First-principles data

* Rb3OI in P63/mmc, (11-20) face, 15.4-Å-thick slab: LDA IP 2.35 eV
* SrLaIr2Ga2 in P-3m1, (11-20) face, 8.6-Å-thick slab: vdW-DF-cx DOS near EF (about ±0.2 eV) 0.578 states/eV per atom
* FrMnBr3 in P63/mmc: PBEsol (remark: not the ground state) length of lattice vector a 7.621 Å, lattice parameter c 6.415 Å, theoretical density 5.329 g/cm^3, mean nearest-neighbour distance 2.887 Å, average distance from Fr to its 12 nearest neighbors 3.874 Å
* Mo2CoNi2Si4 in P-3m1, (10-10) surface, 6.5 Å film: r2SCAN calculated E_gap 0.00 eV
* RbCl in R3m, S substituting for Cl (site 2 of 2), 7.14% S: r2SCAN length of lattice vector a 4.596 Å, lattice parameter c 23.86 Å, mean distance between the dopant and its 6 nearest neighbours 3.362 Å, relative variation of the volume per atom 0.756 %
* TaTi3Mo2 in P4/mmm: r2SCAN+SOC DOS near EF (about ±0.4 eV) 1.379 states/eV per atom
* MgIn4Ga4 in I4/mmm: HSE06 (remark: doubtful: it includes the strain energy of another functional's geometry) formation enthalpy 0.03 eV/atom
* ordered LaZn2In0.5Ga1.5 in P-4m2: BEEF-vdW DOS near EF (about ±0.4 eV) 0.315 states/eV per atom
* CrPt4PdP in P4/mmm, point defect Ni_Pt, 1 in every 16 substituted: r2SCAN energy of substitution 0.21 eV
* Sc3ZrO6 in P21/m, point defect Vac_O^{0} (site 2 of 6), relative to the pure elements, supercell of 40 atoms: HSE06 (remark: doubtful: it includes the strain energy of another functional's geometry) E_form 6.91 eV
* Ta8Pt in I4/mmm, point defect Pt_Ta^{0} (8-fold site), 27-atom supercell: r2SCAN DOS near EF (about ±0.4 eV) 0.802 states/eV per atom
* CsCeS2 in R-3m, (11-20) face, 4.2-Å-thick slab: PBEsol workfunction 2.38 eV